First-principles data

Al-site Ni in InAlP2 (P-4m2) was studied in HSE06 (remark: this method missed its lab check on levels), where its emission width at 300 K (hole capture at charge -2) equals 0.24 eV.
O-site As in ordered inverse spinel Zn2SnO4 (P4_122) (occupying Wyckoff position 8d, a site with 3 Zn and 1 Sn contacts averaging 2.04 Å) was studied in DD-RSH-CAM (remark: a lower state may be missing; this method missed its lab check on levels), where its emission width at 300 K (hole capture at charge -1) equals 0.56 eV.
Within HSE06, Al-site Fe in InAl3P4 (P-43m) (chemically ordered alloy) (remark: this method missed its lab check on levels) is found to have an emission width at 300 K (electron capture at charge 0) of 0.23 eV.
S-site Bi in Ge4SeS3 (P-1) (ordered compound, not a random alloy, Wyckoff site 2i, 3 × Ge at d_avg = 2.43 Å) was studied in HSE06 (remark: not checked against measurements), where its emission width at 300 K (electron capture at charge 0) equals 0.26 eV.